At the HSE level, monoclinic Ge₃PdPtSiV₆ [Pm] (remark: doubtful: it includes the strain energy of another functional's geometry) shows an energy of mixing from PtPdV6Si4 and PtPdV6Ge4 in the Pm structure of 1.556 meV/atom.